Q: What does PBEsol give for wurtzite MgO in P63mc?
A: The energy relative to the rock-salt phase is 114.9 meV per atom.